Computed values

Ag$_2$FeGaO$_4$ in P$\bar{3}$m1, trigonal / r2SCAN+U / CBM effective mass 0.46 m_e
KTl$_2$BiBr$_6$ in R3, rhombohedral / r2SCAN+rVV10 / CBM effective mass 1.60 m_e
C3H7ClFN in P21/c / r2SCAN+rVV10 / CBM effective mass 1.50 m_e
Ca(HF)(AsF$_6$)$_2$ in P2$_1$/c, monoclinic / r²SCAN / CBM effective mass 1.10 m_e
Tl$_2$AgVCl$_6$ in C2/m, monoclinic / r2SCAN+U+rVV10 / CBM effective mass 9.80 m_e
monoclinic UMg2K3Se6 in C2/m, #12 / r2SCAN+rVV10 / CBM effective mass 7.90 m_e
monoclinic MnCaP4O12 in C2/c, #15 / r2SCAN+U / CBM effective mass 0.54 m_e
rhombohedral InAgRb2Cl6 in R-3, #148 / r2SCAN+rVV10 / CBM effective mass 0.37 m_e
NaCa$_2$CeO$_4$ in I4/mmm, tetragonal / r2SCAN+U / CBM effective mass 0.76 m_e
BaZr2F10 in C2/c / r²SCAN / CBM effective mass 4.10 m_e
CaMg6NiO8 in P4/mmm / r2SCAN+U / CBM effective mass 4.90 m_e
Y$_3$CoAlS$_7$ in P6$_3$, hexagonal / r²SCAN / CBM effective mass 7.90 m_e
BaCaGa4O8 in P-31m / r²SCAN / CBM effective mass 0.37 m_e
Li$_2$In$_2$GeSe$_6$ in Cc, monoclinic / r2SCAN+rVV10 / CBM effective mass 0.35 m_e
KHg(OCN)$_3$ in Pnma, orthorhombic / r²SCAN / CBM effective mass 5.50 m_e
BaLaAuTe$_3$ in Pnma, orthorhombic / r2SCAN+rVV10 / CBM effective mass 0.78 m_e
NaMg$_2$(SO$_3$)$_2$(OH)·H$_2$O in P$\bar{1}$, triclinic / r2SCAN+rVV10 / CBM effective mass 3.10 m_e
Ba2MnF6 in I4/mmm / r2SCAN+U / CBM effective mass 0.61 m_e
SrLaCuGaO$_5$ in Cc, monoclinic / r²SCAN / CBM effective mass 1.30 m_e
MgW2O6 in Pmn21 / r2SCAN+U / CBM effective mass 1.70 m_e
Ba$_2$AcIrO$_6$ in C2/m, monoclinic / r²SCAN / CBM effective mass 4.60 m_e
MnTc2O8 in C2/m / r2SCAN+rVV10 / CBM effective mass 1.70 m_e
K$_2$SnSi$_6$O$_{15}$ in P$\bar{1}$, triclinic / r²SCAN / CBM effective mass 0.55 m_e
Na2CaThSe4 in P2/m / r2SCAN+rVV10 / CBM effective mass 0.81 m_e